HSEsol run on InGaAl2Se6 in #146 (remark: doubtful: it includes the strain energy of another functional's geometry) finished: energy of mixing from GaAlSe3 and InAlSe3 in the R32 structure = 2.746 meV/atom
GGA-PBEsol run on Ba2Pd4PNSb2 in #99 finished: calculated band gap = 0.00 eV
GGA-PBE run on molybdenum mononitride (MoN) in #194, (11-20) face, 4.2 Å film (remark: doubtful: it includes the strain energy of another functional's geometry) finished: surface energy = 2.37 J/m²
GGA-PBEsol run on RuFe2Ni in #123, (110) face, 6.3 Å film finished: calculated band gap = 0.00 eV
PBE+D3(BJ) run on InAl2BP4 in #156, neutral Al vacancy (site 2 of 2), 32-atom cell, from the pure elements (remark: doubtful: it includes the strain energy of another functional's geometry) finished: defect formation energy = 3.78 eV
GGA-PBEsol run on CoNiAl in #156, neutral Ni-on-Co antisite defect, 27-atom cell finished: density of states within about 0.4 eV of the Fermi level = 1.004 states/eV per atom, spin polarisation near the Fermi level = -27.99 %, largest spin moment on one atom = 1.044 μB
GGA-PBE run on NaLaCd4P4 in #10, (100) face, 14.0 Å film finished: calculated band gap = 1.00 eV
PET-MAD-S 1.6 (machine-learned potential) run on magnesium germanium diphosphide (MgGeP2) in #33, (010) face, 4.1 Å film finished: surface energy = 0.65 J/m²